DFT results

- Fe2Sn (space group P-3m1): PET-OMat-S (machine-learned potential) stiffness matrix element C44 27.14 GPa, Poisson's ratio (Hill) 0.344, longitudinal sound velocity vl (polycrystalline) 3.879 km/s, vt (polycrystal) 1.892 km/s, ΘD (elastic) 260.0 K
- In2GaPBi2 (space group I-4m2), on the lattice of In2GaPSb2: GGA-PBEsol stiffness matrix element C44 24.63 GPa, Poisson's ratio (Hill) 0.359, longitudinal sound velocity vl (polycrystalline) 3.493 km/s, vt (polycrystal) 1.637 km/s, ΘD (elastic) 177.8 K
- Li3 Zn1 (space group Fm-3m, no. 225): r²SCAN stiffness matrix element C44 20.36 GPa, Poisson's ratio (Hill) 0.343
- Fe1 Mn2 Ni9 (space group P-3m1, no. 164): PET-OMat-S (machine-learned potential) stiffness matrix element C44 79.63 GPa, Poisson's ratio (Hill) 0.284, longitudinal sound velocity vl (polycrystalline) 5.962 km/s, vt (polycrystal) 3.276 km/s, ΘD (elastic) 486.1 K
- Fe5 Hf1 (space group F-43m, no. 216): r²SCAN stiffness matrix element C44 103.2 GPa, max. atomic spin moment ms 3.038 Bohr magnetons, element-resolved orbital moment for the most magnetic element 0.043 Bohr magnetons, Poisson's ratio (Hill) 0.263, longitudinal sound velocity vl (polycrystalline) 5.543 km/s, vt (polycrystal) 3.145 km/s
- Mo3 Ta2 (space group I4/mmm, no. 139): EAM (force field) stiffness matrix element C44 101.3 GPa, Poisson's ratio (Hill) 0.318, longitudinal sound velocity vl (polycrystalline) 5.206 km/s, vt (polycrystal) 2.692 km/s, ΘD (elastic) 352.7 K
- Pb7S5Se2 (space group R-3m): PET-OMat-S (machine-learned potential) stiffness matrix element C44 39.53 GPa, Poisson's ratio (Hill) 0.276, longitudinal sound velocity vl (polycrystalline) 3.292 km/s, vt (polycrystal) 1.831 km/s, ΘD (elastic) 200.2 K
- C2 Li1 O6 V1 (space group R-3, no. 148): PET-OMat-S (machine-learned potential) stiffness matrix element C44 22.31 GPa, Poisson's ratio (Hill) 0.257, longitudinal sound velocity vl (polycrystalline) 6.439 km/s, vt (polycrystal) 3.683 km/s, ΘD (elastic) 571.3 K
- In3Al5As3Sb5 (space group R3m), on the lattice of Ga3Al5As3Sb5: GGA-PBEsol stiffness matrix element C44 22.78 GPa, Poisson's ratio (Hill) 0.347, longitudinal sound velocity vl (polycrystalline) 4.535 km/s, vt (polycrystal) 2.197 km/s, ΘD (elastic) 246.2 K
- Ag1 Au5 Co1 (space group R3m, no. 160): SevenNet-0 (machine-learned potential) stiffness matrix element C44 12.24 GPa, Poisson's ratio (Hill) 0.442, longitudinal sound velocity vl (polycrystalline) 2.876 km/s, vt (polycrystal) 0.925 km/s, ΘD (elastic) 121.4 K
- C3 Nb1 Ta3 W2 (space group P3m1, no. 156): MACE-MPA-0 (machine-learned potential) stiffness matrix element C44 89.66 GPa, Poisson's ratio (Hill) 0.323, longitudinal sound velocity vl (polycrystalline) 5.572 km/s, vt (polycrystal) 2.849 km/s, ΘD (elastic) 400.1 K
- Al1 Fe1 H6 K1 (space group P312, no. 149): MACE-MPA-0 (machine-learned potential) stiffness matrix element C44 15.07 GPa, Poisson's ratio (Hill) 0.285, longitudinal sound velocity vl (polycrystalline) 6.292 km/s, vt (polycrystal) 3.448 km/s, ΘD (elastic) 524.9 K